| Formula | Method | Remark | Segregation energy relative to the most stable site in bulk Mo (negative = favourable) [eV] |
|---|---|---|---|
| H diffusion along the Σ17 (530)[001] symmetric tilt grain boundary in bcc Mo | RPBE | the same calculation in r2SCAN missed its lab check | -0.77 |